First-principles data

formula, symmetry, system, method, remark, result
InFe4Ti, F-43m, "neutral Fe antisite on the Ti site, calculated in a cell of 24 atoms", DFT-r2SCAN, doubtful, electronic density of states near the Fermi level (within about 0.4 eV) 0.761 states/eV per atom; spin polarisation of the electronic states near the Fermi level -39.96 %; net spin magnetization integrated over the cell 36 μ_B; max. atomic spin moment ms 3.021 μ_B
SnGeIn4Se8, R3m, "neutral In-on-Se antisite (next to 1 Ge and 3 In), 28-atom cell", DFT-PBEsol, -, electronic density of states near the Fermi level (within about 0.4 eV) 0.276 states/eV per atom
Zn3AuCa, C2/c, -, r²SCAN+SOC, -, electronic density of states near the Fermi level (within about 0.4 eV) 0.418 states/eV per atom
Fe5V4Nb, P4/mmm, "substitutional Ru on the Fe site (14-fold site), substituted fraction x = 1/20", DFT-r2SCAN, doubtful, electronic density of states near the Fermi level (within about 0.4 eV) 0.896 states/eV per atom; spin polarisation of the electronic states near the Fermi level 17.53 %; net spin magnetization integrated over the cell 18.14 μ_B; max. atomic spin moment ms 2.455 μ_B